wurtzite gallium nitride (P63mc), (N(i) + P(N)) complex, in the q = -1 charge state by r2SCAN => Bader charge of one N atom 4.7 Å from the defect center -1.60 e